## RbC6O2Br4 (P212121)
r²SCAN results
heat of formation: -0.30 eV per atom

## CsKBiF6 (P-31c)
r²SCAN results
heat of formation: -2.61 eV per atom

## C15 ZrV2 (Fd-3m)
B3LYP results
heat of formation: -0.11 eV per atom

## Ba2Ir2SnSi (P4mm)
r²SCAN+rVV10 results
heat of formation: -0.64 eV per atom

## Ba2RhZn (P63/mmc)
r²SCAN+rVV10 results
heat of formation: -0.33 eV per atom

## CaLa7Mn8O24 (P4/mmm)
r²SCAN+U results
heat of formation: -2.94 eV per atom

## CaCu5-type LaCo5
r²SCAN results
heat of formation: 0.04 eV per atom